Relaxed structures from a DFT study of the aqueous equilibrium [Zr(C2H3O2)(OH)(H2O)5]²⁺ + C2H4O2 ⇌ [Zr(C2H3O2)2(H2O)4]²⁺ + 2 H2O; ligand, in any protonation state: acetate

They can include metastable forms and fragments. Learned potentials proposed many of the starting structures.

A dissolved species (4 C, 18 H, 10 O and 1 Zr atoms, charge +2, singlet), relaxed in B3LYP-D4 in a continuum of water:
33
pbc="F F F"
Zr -0.024 0.255 -0.299
O -1.771 0.406 0.867
C -2.915 1.014 0.956
C -3.735 0.688 2.171
O -3.312 1.815 0.09
H -3.931 -0.396 2.192
H -3.153 0.931 3.074
H -4.681 1.242 2.172
O 1.835 -0.724 -0.448
C 2.418 -1.869 -0.252
C 3.902 -1.894 -0.481
O 1.787 -2.881 0.103
H 4.109 -1.605 -1.523
H 4.318 -2.888 -0.277
H 4.38 -1.144 0.168
O -0.732 -0.853 -2.122
O -1.252 1.765 -1.422
O 1.184 1.148 -2.052
O 0.59 2.245 0.512
O -0.579 -1.863 0.234
O 0.693 0.074 1.894
H 0.713 3.013 -0.07
H 1.12 2.096 -2.255
H -0.462 -0.557 -3.008
H 0.26 -2.426 0.271
H -1.394 1.67 -2.377
H 1.213 -0.71 2.136
H 2.13 0.927 -2.008
H -1.051 -1.961 1.077
H -2.153 1.885 -0.971
H -0.711 -1.824 -2.115
H 1.241 2.302 1.232
H -0.04 0.119 2.532

A dissolved species (4 C, 16 H, 9 O and 1 Zr atoms, charge +2, singlet), relaxed in B3LYP-D4 in a continuum of water:
30
pbc="F F F"
Zr -0.113 -0.437 0.2
O -1.004 1.396 1.072
C -1.666 1.7 0.018
C -2.467 2.951 -0.067
O -1.562 0.884 -0.948
H -1.775 3.774 -0.31
H -3.222 2.876 -0.86
H -2.931 3.173 0.904
O 1.984 -0.808 -0.542
C 2.11 0.367 -1.023
C 3.368 0.82 -1.678
O 1.104 1.132 -0.877
H 4.03 1.217 -0.889
H 3.162 1.624 -2.396
H 3.876 -0.024 -2.161
O -0.228 -1.225 -1.924
O 0.474 -2.567 0.636
O -2.166 -1.436 0.127
O -0.905 -1.056 2.301
O 1.402 0.29 1.758
H 2.1 -0.332 2.024
H -2.621 -1.593 -0.717
H -1.063 -1.152 -2.416
H 1.106 -2.996 0.035
H -0.243 -1.356 2.946
H 1.052 0.68 2.576
H -2.332 -2.207 0.694
H 0.134 -2.108 -2.108
H -0.19 -3.233 0.882
H -1.414 -0.355 2.745

A dissolved species (4 C, 14 H, 8 O and 1 Zr atoms, charge +2, singlet), relaxed in B3LYP-D4 in a continuum of water:
27
pbc="F F F"
Zr -0.368 -0.241 -0.298
O 1.033 1.236 -1.163
C 0.447 2.23 -0.612
C 0.882 3.632 -0.837
O -0.56 1.934 0.114
H 0.359 3.999 -1.737
H 0.597 4.265 0.013
H 1.963 3.675 -1.025
O 0.092 -1.902 1.116
C 0.902 -1.188 1.797
C 1.66 -1.722 2.957
O 1.04 0.016 1.39
H 2.652 -2.035 2.59
H 1.808 -0.936 3.709
H 1.152 -2.595 3.385
O -1.643 -1.994 -0.879
O -2.129 0.009 0.993
O -1.556 0.492 -2.071
O 1.01 -1.346 -1.598
H -1.411 -2.874 -0.537
H -1.974 -2.11 -1.786
H -2.608 -0.741 1.385
H -2.267 0.79 1.555
H -2.505 0.67 -1.946
H -1.469 0.027 -2.922
H 1.053 -2.316 -1.652
H 1.841 -0.977 -1.942

A dissolved species (4 C, 18 H, 10 O and 1 Zr atoms, charge +2, singlet), relaxed in B3LYP-D4 in a continuum of water:
33
pbc="F F F"
Zr 0.312 0.174 0.197
O -2.58 2.407 -0.205
C -2.796 1.181 -0.557
C -4.149 0.847 -1.093
O -1.903 0.305 -0.486
H -4.115 0.982 -2.188
H -4.911 1.524 -0.685
H -4.395 -0.201 -0.882
O 1.923 -1.103 -0.958
C 2.244 -1.726 0.098
C 3.335 -2.743 0.13
O 1.597 -1.415 1.155
H 3.08 -3.554 0.825
H 3.533 -3.133 -0.876
H 4.246 -2.247 0.505
O 1.075 0.851 2.299
O 2.365 1.223 0.02
O -0.558 -1.824 -0.668
O -1.09 -0.617 1.805
O 0.298 0.722 -2.003
O -0.232 2.153 0.423
H 1.119 0.585 -2.505
H 0.294 2.811 0.898
H -1.487 -1.679 -0.919
H 0.426 1.301 2.865
H -0.704 -1.165 2.508
H 2.454 2.119 0.383
H -0.03 1.606 -2.234
H -0.111 -2.168 -1.459
H -1.565 2.464 0.109
H 1.462 0.139 2.836
H -1.91 -1.056 1.523
H 2.772 1.237 -0.861

A dissolved species with 12 outer waters (4 C, 38 H, 20 O and 1 Zr atoms, charge +2, singlet), relaxed in B3LYP-D4 in a continuum of water:
63
pbc="F F F"
Zr 0.495 0.939 0.234
O 1.95 2.574 -0.357
C 1.32 3.487 0.271
C 1.778 4.903 0.272
O 0.259 3.114 0.868
H 1.376 5.384 -0.636
H 1.392 5.436 1.151
H 2.874 4.952 0.227
O 0.933 -0.82 1.619
C 1.671 -0.113 2.381
C 2.317 -0.674 3.598
O 1.792 1.113 2.051
H 2.549 -1.738 3.454
H 3.217 -0.103 3.858
H 1.595 -0.588 4.428
O -0.64 -0.705 -0.627
O -1.288 1.006 1.506
O -0.554 1.895 -1.477
O 2.008 -0.03 -0.939
H -0.89 -1.555 -0.157
H -1.314 -0.58 -1.352
H -1.742 0.169 1.836
H -1.333 1.699 2.232
H -1.53 1.936 -1.33
H -0.426 1.451 -2.372
H 2.004 -1.006 -1.185
H 2.903 0.377 -1.132
O -2.578 -0.495 -2.453
H -3.038 0.226 -1.981
H -3.024 -1.329 -2.174
O 4.254 1.315 -1.28
H 4.546 1.448 -2.195
H 3.751 2.12 -1.05
O 1.205 -3.523 0.963
H 1.217 -2.635 1.377
H 1.518 -3.334 0.05
O -2.609 -1.135 2.254
H -3.419 -1.023 1.683
H -2.92 -1.159 3.172
O -1.439 -2.939 0.526
H -0.56 -3.334 0.747
H -1.785 -2.517 1.343
O -3.169 1.618 -0.575
H -3.72 2.411 -0.481
H -2.681 1.527 0.27
O -4.581 -0.774 0.447
H -4.348 -1.496 -0.179
H -4.251 0.039 0.017
O 2.006 -2.578 -1.56
H 2.898 -2.868 -1.884
H 1.384 -2.777 -2.278
O -3.549 -2.757 -1.239
H -2.789 -3.034 -0.678
H -3.959 -3.568 -1.574
O -0.413 0.627 -3.788
H -1.169 0.052 -3.54
H 0.355 0.035 -3.823
O 4.51 -3.293 -2.313
H 4.674 -4.248 -2.251
H 4.735 -3.067 -3.23
O -1.168 2.974 3.261
H -1.975 3.499 3.377
H -0.627 3.471 2.617

A dissolved species with 12 outer waters (4 C, 38 H, 20 O and 1 Zr atoms, charge +2, singlet), relaxed in B3LYP-D4 in a continuum of water:
63
pbc="F F F"
Zr 1.082 0.87 0.72
O 2.696 2.329 0.071
C 2.193 3.293 0.738
C 2.765 4.667 0.686
O 1.153 3.014 1.418
H 2.349 5.167 -0.204
H 2.481 5.242 1.577
H 3.857 4.624 0.573
O 1.257 -0.867 2.123
C 2.207 -0.339 2.803
C 2.808 -1.044 3.967
O 2.588 0.807 2.411
H 3.21 -2.011 3.626
H 3.599 -0.442 4.428
H 2.013 -1.259 4.699
O -0.29 -0.631 -0.1
O -0.767 1.23 1.883
O 0.111 1.934 -0.924
O 2.414 -0.266 -0.565
H -0.262 -1.617 0.046
H -0.907 -0.447 -0.854
H -1.387 0.453 1.986
H -1.316 1.938 1.446
H -0.806 2.267 -0.759
H 0.272 1.66 -1.885
H 2.161 -1.169 -0.922
H 2.921 0.215 -1.274
O -2.522 -0.811 2.144
H -2.982 -1.005 1.298
H -3.227 -0.596 2.774
O 3.472 1.372 -2.397
H 4.357 1.348 -2.793
H 3.491 2.073 -1.717
O -0.62 -2.75 2.904
H -1.39 -2.17 2.71
H 0.136 -2.133 2.811
O -0.234 -3.281 0.231
H -1.114 -3.596 -0.097
H -0.319 -3.27 1.216
O -1.941 -0.399 -2.2
H -1.298 -0.845 -2.807
H -2.062 0.497 -2.549
O 0.166 -1.462 -3.533
H 0.183 -1.956 -4.365
H 0.729 -1.966 -2.896
O -2.156 2.803 0.211
H -2.331 3.751 0.308
H -3.042 2.355 0.144
O -3.73 -1.303 -0.381
H -4.611 -1.485 -0.744
H -3.167 -1.017 -1.142
O 1.692 -2.613 -1.547
H 1.078 -3.021 -0.887
H 2.388 -3.266 -1.721
O 0.815 1.238 -3.327
H 1.783 1.295 -3.179
H 0.632 0.281 -3.465
O -4.468 1.434 0.162
H -5.071 1.654 -0.565
H -4.23 0.493 0.017
O -2.76 -3.963 -0.487
H -3.153 -3.063 -0.437
H -2.897 -4.246 -1.405

A dissolved species with 12 outer waters (4 C, 42 H, 22 O and 1 Zr atoms, charge +2, singlet), relaxed in B3LYP-D4 in a continuum of water:
69
pbc="F F F"
Zr -0.091 -0.701 -0.577
O -1.651 -0.684 0.884
C -2.849 -0.277 1.122
C -3.393 -0.565 2.493
O -3.549 0.304 0.261
H -3.565 -1.65 2.576
H -2.651 -0.293 3.256
H -4.337 -0.034 2.664
O 1.914 -1.392 -0.981
C 2.719 -2.374 -0.812
C 4.132 -2.166 -1.286
O 2.367 -3.455 -0.275
H 4.122 -1.899 -2.354
H 4.743 -3.063 -1.128
H 4.569 -1.314 -0.742
O -0.629 -2.262 -2.035
O -1.895 0.008 -1.679
O 0.675 0.257 -2.486
O -0.084 1.522 -0.108
O -0.081 -2.695 0.495
O 1.17 -0.284 1.282
H -0.571 2.187 -0.668
H 0.112 0.914 -2.953
H -0.858 -1.976 -2.962
H 0.782 -3.155 0.317
H -1.847 0.662 -2.418
H 1.736 -1.034 1.618
H 1.594 0.649 -2.427
H -0.182 -2.63 1.48
H -2.644 0.251 -1.055
H -0.164 -3.145 -2.089
H 0.826 1.886 0.038
H 0.677 0.016 2.094
O 0.631 -4.61 -2.194
H 0.083 -5.341 -1.867
H 1.304 -4.465 -1.499
O 2.529 1.987 0.398
H 2.9 2.642 1.008
H 2.395 1.166 0.916
O -1.319 2.394 2.305
H -0.88 2.063 1.493
H -0.816 3.208 2.548
O 2.509 -2.305 2.476
H 1.669 -2.577 2.901
H 2.648 -2.96 1.77
O -1.291 1.872 -3.502
H -1.439 2.624 -2.879
H -1.695 2.106 -4.35
O -1.494 3.449 -1.34
H -2.256 3.425 -0.699
H -1.095 4.329 -1.252
O -1.191 -1.472 -4.531
H -1.227 -0.502 -4.511
H -2.076 -1.745 -4.82
O -3.395 3.139 0.569
H -2.746 2.998 1.296
H -3.695 2.229 0.381
O -0.116 0.314 3.573
H -0.642 1.097 3.269
H 0.485 0.643 4.259
O -0.19 -2.461 3.21
H -0.803 -2.975 3.756
H -0.332 -1.518 3.444
O 3.093 1.347 -2.227
H 3.027 1.658 -1.296
H 3.196 2.151 -2.758
O 0.046 4.675 3.021
H 0.962 4.502 3.292
H 0.126 5.308 2.29

A dissolved species with 12 outer waters (4 C, 42 H, 22 O and 1 Zr atoms, charge +2, singlet), relaxed in B3LYP-D4 in a continuum of water:
69
pbc="F F F"
Zr -0.085 -0.608 -0.236
O -1.914 -0.161 0.77
C -3.046 0.439 0.661
C -4.05 0.185 1.749
O -3.319 1.187 -0.307
H -4.343 -0.876 1.715
H -3.584 0.362 2.729
H -4.937 0.817 1.627
O 1.644 -1.869 -0.265
C 2.051 -3.07 -0.051
C 3.494 -3.344 -0.381
O 1.309 -3.963 0.416
H 3.68 -3.094 -1.437
H 3.757 -4.391 -0.189
H 4.13 -2.681 0.227
O -0.704 -1.963 -1.923
O -1.169 0.766 -1.663
O 1.317 0.051 -1.911
O 0.498 1.5 0.349
O -0.914 -2.548 0.596
O 0.665 -0.588 1.862
H 0.613 2.109 -0.426
H 1.17 0.985 -2.187
H -1.072 -1.575 -2.768
H -0.182 -3.227 0.618
H -1.34 0.437 -2.58
H 0.982 -1.443 2.264
H 2.267 0.029 -1.618
H -1.28 -2.467 1.521
H -2.054 1.037 -1.272
H -1.272 -2.704 -1.66
H 1.38 1.526 0.828
H 0.081 -0.178 2.558
O 4.04 3.959 0.83
H 3.449 4.715 0.963
H 4.027 3.787 -0.142
O -5.398 0.868 -2.1
H -6.169 0.472 -1.667
H -4.733 0.985 -1.384
O 3.868 3.07 -1.775
H 4.439 3.327 -2.514
H 4.022 2.107 -1.623
O -1.933 -2.262 3.084
H -1.669 -1.363 3.376
H -1.529 -2.864 3.726
O -0.995 0.356 3.736
H -1.185 1.235 3.315
H -0.571 0.55 4.586
O -1.304 2.601 2.246
H -0.684 2.298 1.546
H -0.9 3.403 2.611
O -1.694 -0.577 -3.932
H -1.29 -0.49 -4.808
H -2.685 -0.62 -4.062
O -4.357 -0.638 -4.137
H -4.752 -0.129 -3.383
H -4.712 -1.536 -4.05
O 3.814 0.44 -0.97
H 3.603 0.689 -0.038
H 4.513 -0.228 -0.924
O 2.937 1.557 1.381
H 3.341 2.463 1.313
H 3.086 1.249 2.287
O 1.153 2.799 -1.934
H 0.667 3.46 -2.448
H 2.107 3.053 -1.96
O 1.494 -2.837 3.085
H 1.387 -3.516 2.393
H 0.838 -3.065 3.762
